Calculated properties

## CaCd(SO4)2 [I-4m2]
DFT-r2SCAN results
magnetic moment per atom: 0.0 μB/atom

## antiperovskite Y3SnC
r²SCAN+rVV10 results
magnetic moment per atom: 0.0 μB/atom